Calculated properties

In4TeSe2S (space group Pm, no. 6) | PBEsol+D3(BJ) (remark: doubtful: it includes the strain energy of another functional's geometry) | ΔHf: -0.39 eV/atom
Mg4Pt5Al (space group P4/mmm), Ga substituting for Al, 1 in 4 | BEEF-vdW | density of electronic states g(E) within roughly 0.4 eV on either side of the Fermi level: 0.249 states/eV per atom
Sc2Ge2Te5 (space group Cm), (010) surface, 11.7 Å film | DFT (PBEsol) | electron affinity (EA): 3.93 eV
BaAg2SiS2Te2 (space group C2, no. 5), (1 0 0) face, film 10.7 angstroms in thickness | r2SCAN meta-GGA | surface energy σ: 0.23 J/m^2